{"compound": "AlGa5N6", "space_group": "No. 156", "method": "PET-MAD-S 1.6 (machine-learned potential)", "volume [Å³ per atom]": 11}
{"compound": "CoMnNiPt", "space_group": "No. 47", "system": "-1.5% (100) biaxial strain", "method": "PBEsol", "volume [Å³ per atom]": 12}